Computed values

Calculations on AlV3 (No. 123) with vdW-DF-cx (remark: doubtful: it includes the strain energy of another functional's geometry) yield an energy relative to the P63/mmc structure of -64.69 meV/atom.
With HSE06, we obtain for nickel carbodiimide (No. 194) (on the lattice of PbCN2) a magnetic moment of 0.50 μB per atom.
Calculations on C26H10N4O4 (No. 2) with r²SCAN+D3(BJ) (remark: doubtful) yield a hole mass (harmonic mean over directions) of 0.859 m_e.
In experiments on ZnCu2SiTe4 (I-42m), the band gap is 1.47 eV (tetragonal). Calculations on stannite ZnCu2SiTe4 with B3LYP (remark: doubtful: the k-points may have missed a band edge, or a crossing of bands) yield a calculated band gap of 1.46 eV.
With HSE06, we obtain for HAlTeO5 (No. 15) a calculated smallest direct gap of 3.770 eV.
Calculations on Ni8AuCoV2 (No. 115) with MACE-MPA-0 (machine-learned potential) yield a formation energy of 0.00 eV per atom.
Calculations on PbIrNb (No. 216) with PBEsol yield a Poisson's ratio (Hill average) of 0.349, a longitudinal speed of sound in a polycrystal of 4.346 km/s, a transverse speed of sound in a polycrystal of 2.091 km/s and an elastic Debye temperature of 256.4 K.
With PET-OMat-S (machine-learned potential), we obtain for VTi3Te6 (No. 148) an elastic constant C44 of 47.10 GPa, a Poisson's ratio (Hill average) of 0.176, a longitudinal speed of sound in a polycrystal of 3.594 km/s, a transverse speed of sound in a polycrystal of 2.253 km/s and an elastic Debye temperature of 252.6 K.